Computed values

the intermediate in the aqueous cleavage of the Ge-Ge bond of Ge(OH)2-Ge on an edge of a ten-atom cage cut from germanium and capped with H, as on a (100) face (a cluster model of germanium) by water, 3 further explicit waters, in pure water, direct path with no adduct; at this point: with the bond broken and a new group on the center | B3LYP-D4/C-PCM | distance between the central Ge and the leaving Ge 4.299 Å
intermediate in the aqueous cleavage of the Ge-Ge bond of GeH(GeH3)2-GeH3 (a cluster model of germanium) by OH⁻ with N(CH3)4⁺, 3 further explicit waters, etchant at 1 mol/L, its parts already together, direct path with no adduct; at this point: with the bond broken and a new group on the center | B3LYP-D4/C-PCM | distance between the central Ge and the leaving Ge 4.376 Å | new Ge–O bond length 1.846 Å | ∠(new bond, bond to LG) 45 degrees
first transition state in the aqueous cleavage of the Ge-Ge bond of GeH2(OH)-GeH3 (a cluster model of germanium) by OH⁻ with N(CH3)4⁺, 3 further explicit waters, etchant at 1 mol/L, its parts already together, associative path; at this point: Ge-O forms and H transfer | B3LYP-D4/C-PCM | distance between the central Ge and the leaving Ge 2.430 Å | imaginary frequency magnitude 884 cm⁻¹ | bond-forming Ge–O distance 2.642 Å | angle between the forming bond and the leaving-group bond 79 degrees
second transition state in the aqueous cleavage of the Ge-Ge bond of Ge(OH)F2-GeH3 (a cluster model of germanium) by HF2⁻, 3 further explicit waters, etchant at 1 mol/L, associative path; at this point: Ge-F forms and 3 H transfers | B3LYP-D4/C-PCM | distance between the central Ge and the leaving Ge 2.440 Å | imaginary frequency magnitude 133 cm⁻¹ | bond-forming Ge–F distance 2.231 Å | angle between the forming bond and the leaving-group bond 81 degrees